Q: What does LDA on PBEsol geometries give for Ga randomly substituted for Rh in rhodium (Rh) in Fm-3m, No. 225 (2.9 for every 100 atomic sites of the perfect crystal)?
A: The density of states at the Fermi level is 1.2 states/(eV atom).

Task: estimate the LDA on PBEsol geometries result for Sn randomly substituted for Si in titanium disilicide (TiSi2) in Fddd, No. 70 (Si-site fraction 9%, overall site fraction 6.2/100).
Answer: density of states at the Fermi level 0.39 states/(eV atom)